Computed values

Within r2SCAN, a neutral phosphorus vacancy (V_P) in ZnCoSrP in P4/nmm (32-atom cell) is found to have a mean radial displacement of the defect's first coordination shell (positive outward) of 0.103 Å and a maximum host-atom displacement Δr_max of 0.105 Å. A neutral lanthanum vacancy (V_La) in CdLaCsTe3 in Cmcm (36-atom cell) was studied in r2SCAN, where its mean radial displacement of the defect's first coordination shell (positive outward) equals -0.386 Å and its maximum host-atom displacement Δr_max equals 0.778 Å. A neutral silicon vacancy (V_Si) in AuNb4SiC2 in P-6m2 (32-atom cell) was studied in r2SCAN, where its mean radial displacement of the defect's first coordination shell (positive outward) equals 0.024 Å and its maximum host-atom displacement Δr_max equals 0.100 Å. Within r2SCAN, a neutral iodine vacancy (V_I) in Tl6SI4 in P4/mnc (44-atom cell) is found to have a mean radial displacement of the defect's first coordination shell (positive outward) of -0.110 Å and a maximum host-atom displacement Δr_max of 0.167 Å.